Simulation summary

Formula & System & Functional & Remark & Result \\
\hline
Si dangling bond (backed by two O and one Si) with added NH2 near the interface of SiO2 on Si0.75Ge0.25(110) strained to Si & at a depth of 1.4 Å in amorphous SiO2 from interface 1 & HISS & one site in one model; the site was built around H, so may be tight; a lower structure may be missing; not checked against measurements & energy released on binding a free NH2 radical (positive if bound), charge 0 throughout 4.46 eV; NH2 dissociation energy to the free NH2 radical, Fermi level at the valence-band edge of Si0.75Ge0.25 3.98 eV; binding energy relative to an isolated NH2 radical (positive if bound), EF at the middle of the Si0.75Ge0.25 gap 4.46 eV; binding energy of NH2 (positive for bound) referenced to the free NH2 radical, EF at the conduction-band minimum of Si0.75Ge0.25 4.46 eV \\
Ga dangling bond with three N back-bonds and added NH2 near the SiO2 interface on the polar faces of GaN & d = 0.7 Å into GaN, interface 1: Ga-polar GaN(0001)/SiO2 & HISS & one site in one model; the site was built around H, so may be tight; a lower structure may be missing; the passivant also bonds to other atoms; its depth differs with its charge; not checked against measurements & energy released on binding a free NH2 radical (positive if bound), charge 0 throughout 4.20 eV; NH2 dissociation energy to the free NH2 radical, Fermi level at the valence-band edge of GaN 2.89 eV; binding energy relative to an isolated NH2 radical (positive if bound), EF at the middle of the GaN gap 2.74 eV; binding energy of NH2 (positive for bound) referenced to the free NH2 radical, EF at the conduction-band minimum of GaN 4.20 eV \\